First-principles data

A neutral silver-on-rubidium antisite (Ag_Rb) in cubic rubidium silver cobalt chloride Rb2AgCoCl6 in Fm-3m, no. 225 (40-atom supercell, referenced to the pure elements) was studied in HSE (remark: doubtful: it includes the strain energy of another functional's geometry), where its formation energy equals 3.72 eV.
rhombohedral zinc aluminum gallium selenide Zn2Al3GaSe8 in R-3m, no. 166 was studied in HSE, where its hole mass (harmonic mean over directions) equals 0.514 m_e and its energy of mixing from ZnGa2Se4 and ZnAl2Se4 in the Fd-3m structure equals 0.864 meV/atom.
A (100) slab of orthorhombic intermetallic MnFe2Ga in Immm, no. 71 (8.8 Å slab) was studied in HSE (remark: doubtful: it includes the strain energy of another functional's geometry), where its surface energy equals 1.41 J/m2.
Within HSE, a (001) slab of monoclinic intermetallic EuGa in C2/m, no. 12 (10.5 Å slab) is found to have a work function of 2.77 eV.
A (001) slab of cubic strontium polonide (SrPo) in Fm-3m, no. 225 (16.9 Å slab) was studied in GGA-PBEsol, where its electron affinity equals 2.82 eV.
A (100) slab of tetragonal intermetallic Au3AgIn5 in I-4m2, no. 119 (9.2 Å slab) was studied in HSE, where its theoretical band gap equals 0.00 eV.
tetragonal barium iron rhodium arsenide BaFeRhAs2 in I-4m2, no. 119 was studied in SevenNet-0 (machine-learned potential), where its volume equals 21.3 Å³/atom.
Within r²SCAN, B2NP in Pmc21 (remark: doubtful) is found to have a mean electron effective mass of 0.27 m_e.
Within r²SCAN, a neutral Cu vacancy in TiNi4Cu in F-43m (24-atom cell) is found to have a mean outward shift of the defect site's first shell of neighbours of 0.000 Å and a largest shift of a host atom of 0.028 Å.
Within LDA, a 2D sheet of tetragonal silver tungsten selenide Ag2WSe4 in I-42m, no. 121 (number of layers: 2) is found to have an electron affinity of 4.31 eV.
Y6Al2C in Fm-3m was studied in GGA-PBEsol, where its Poisson's ratio (Hill average) equals 0.209, its longitudinal speed of sound in a polycrystal equals 5.229 km/s, its transverse speed of sound in a polycrystal equals 3.171 km/s and its elastic Debye temperature equals 359.2 K.
monoclinic AgAuC2N2S2 in Cc, no. 9 was studied in GGA-PBEsol, where its formation energy equals 0.28 eV/atom.
A neutral hafnium-on-iridium antisite (Hf_Ir) in cubic intermetallic HfZrMoIr in F-43m, no. 216 (32-atom supercell) was studied in r²SCAN, where its density of states within about 0.4 eV of the Fermi level equals 0.612 states/eV per atom.
Within r2SCAN+SOC, the (11-20) surface of W3MoC4 in P-6m2 (4.3 Å film) (remark: doubtful: it includes the strain energy of another functional's geometry) is found to have a surface energy of 3.94 J/m2.
Within r2SCAN+SOC, a zinc substitutional on germanium (Zn_Ge) in tetragonal SrCo2GeP in I4mm, no. 107 (1/5 substitution) (remark: doubtful: it includes the strain energy of another functional's geometry) is found to have a substitution energy of 0.85 eV.
Within r²SCAN, a (100) slab of tetragonal ytterbium vanadate (YbVO4) in I41/amd, no. 141 (3.5 Å slab) (remark: doubtful) is found to have an ionization energy of 7.10 eV.